We ran sX-LDA on a sheet of CaPb2Br6 (C2/m) (2 layers) and found that its calculated min. direct gap is 3.817 eV.

We ran DFT-r2SCAN on K6Fe2O5 (Cm) and found that its highest spin magnetic moment among all atomic sites is 3.275 μ_B.

We ran SOGGA on Al substituting for Mn in Na2MnSnO4 (P2/m) (1 in 4) (remark: doubtful: it includes the strain energy of another functional's geometry) and found that its substitution energy E_sub is -2.8 eV.

We ran DFT-r2SCAN on a (110) film of Ti5In4 (about 7 Å thick, with Al for the outermost In) (remark: doubtful) and found that its average DOS within approximately ±0.2 eV of the Fermi level is 0.802 states/eV per atom, its spin polarization ratio near the Fermi energy is 8.02 % and its highest spin magnetic moment among all atomic sites is 0.917 μ_B.

We ran DFT-HSE06 on vanadium-site Mo in V3S4 (P63/m) (1 in 12) and found that its substitution energy E_sub is 0.7 eV.

We ran HSEsol on a neutral S vacancy (next to 4 Ni) in CoNi5S8 (I-4m2) (28-atom cell) and found that its average DOS within approximately ±0.4 eV of the Fermi level is 0.298 states/eV per atom.

When neutral Sr on the K site in K2SrZn2S4 (C2/m) (27-atom cell) is calculated with DFT-r2SCAN, the avg. 1NN radial relaxation around the defect (+ outward, − inward) is 0.002 Å and the largest host-atom relaxation distance is 0.388 Å.

We ran DFT-PBEsol on a neutral O vacancy (site 3 of 6) in HfTi2O6 (P1) (36-atom cell, from the pure elements) and found that its defect formation enthalpy ΔHf is 4.8 eV.

We ran SCAN+rVV10 on neutral interstitial Bi in Pd3Bi2S2 (I213) (28-atom cell, from the pure elements) (remark: doubtful: it includes the strain energy of another functional's geometry) and found that its defect formation enthalpy ΔHf is 2.8 eV.

When a neutral Cl vacancy in Cs2TeCl4Br2 (I4/mmm) (36-atom cell) is calculated with vdW-DF-cx, the total magnetization of the cell is 1 μ_B and the highest spin magnetic moment among all atomic sites is 0.521 μ_B.

We ran r2SCAN+SOC on TaMo (P4mm) (remark: doubtful: it includes the strain energy of another functional's geometry) and found that its ΔEf is -0.2 eV per atom.

We ran DFT-PBEsol on SrPtAs2 (Cmcm) and found that its V/N is 22 A^3/atom.

When Rh-site Co in CaYRh4Ge4 (Cmmm) (1 in 12) is calculated with DFT-r2SCAN, the substitution energy E_sub is 1.2 eV.

When Sc3HfCu2 (P4/mmm) is calculated with PET-OMat-S (machine-learned potential), the frequency of the lowest Γ-point optical mode (negative values denote imaginary frequencies) is 77.47 cm^-1.

We ran DFT (LDA) on the (100) surface of BaCo2Ge2 (I4/mmm) (9.9 Å film) (remark: doubtful: it includes the strain energy of another functional's geometry) and found that its surface energy γ is 1.5 J m⁻².

We ran DFT-r2SCAN on S-site N (site 8 of 9) in a sheet of W2Mo3S9Se (5.56% N) (remark: doubtful) and found that its total magnetization of the cell is 0.333 μ_B and its highest spin magnetic moment among all atomic sites is 0.075 μ_B.

When Ga-site Cu in LaGaGe (P3m1) (1 in 8) is calculated with DFT-PBEsol, the substitution energy E_sub is 0.1 eV.

We ran r2SCANh on Ag2Ga2STe3 (C2) and found that its calculated largest energy gap near the Fermi level is 1.452 eV and its calculated E_LUMO − E_HOMO is 1.452 eV.

We ran BEEF-vdW on Ni substituting for Cu (site 1 of 3) in AgCu3In4Te8 (P1) (1 in 6) (remark: doubtful: the moment doesn't fit the electron count, so bands are partly filled on this k-mesh) and found that its total magnetization of the cell is 1.145 μ_B and its highest spin magnetic moment among all atomic sites is 0.639 μ_B.

When a neutral O vacancy (site 1 of 2) in SrYCr2O8 (I-4m2) (36-atom cell, from the pure elements) is calculated with DFT-r2SCAN (remark: doubtful: it includes the strain energy of another functional's geometry), the defect formation enthalpy ΔHf is 3.9 eV.

We ran DFT-PBEsol on As substituting for S (site 7 of 7) in MgZn6S7 (R3m) (1 in 21) and found that its substitution energy E_sub is 3.4 eV.

We ran SCAN+rVV10 on neutral interstitial Sr in Sr11Ca (P4/mmm) (24-atom cell) and found that its average DOS within approximately ±0.4 eV of the Fermi level is 1.235 states/eV per atom.

We ran DFT (LDA) on CuO (P42/mmc) and found that its average DOS within approximately ±0.4 eV of the Fermi level is 0.562 states/eV per atom.

When O-site Br (6-fold site) in T′-phase La2CuO4 (1 in 20) is calculated with DFT-HSE06, the substitution energy E_sub is 1.9 eV.

We ran PBEsol+SOC on the (10-10) surface of Nb2Co3Sn (P63/mmc) (4.3 Å film) and found that its net magnetization is 0.3 μB per atom.

When a (010) slab of YMoN3 (P21/m) (7.3 Å film) is calculated with optB86b-vdW, the ionization energy is 4.4 eV.

When Sc-site Lu in La3Sc2Ge3 (P63/mcm) (1 in 8) is calculated with MS-B86bl, the average DOS within approximately ±0.4 eV of the Fermi level is 0.974 states/eV per atom.

When a (010) slab of BiGaSe3 (P21/m) (11.7 Å film) is calculated with SOGGA (remark: doubtful: it includes the strain energy of another functional's geometry), the surface energy γ is 0.3 J m⁻².

When a (11-20) slab of Mo2Ru3Ni (P3m1) (6.8 Å film) is calculated with DFT-r2SCAN, the average nearest-neighbour interatomic distance is 2.520 Å, the height difference between the highest and lowest nuclei in the film is 5.412 Å and the shortest interatomic distance d_min is 2.340 Å.

We ran DFT-HSE06 on Al-site Zn (next to 5 As and 1 P) in GaAl6P3As4 (C2/m) (1 in 18) and found that its average DOS within approximately ±0.4 eV of the Fermi level is 0.309 states/eV per atom.

When Te-site Cl (site 3 of 3) in TiPt2Se3Te3 (P3m1) (1 in 12) is calculated with HSE06+D3(BJ), the total magnetization of the cell is 1.385 μ_B and the highest spin magnetic moment among all atomic sites is 0.433 μ_B.

When Au substituting for Pd in BaPdSnSi2 (I4mm) (1 in 5) is calculated with OFR2, the average DOS within approximately ±0.4 eV of the Fermi level is 0.336 states/eV per atom.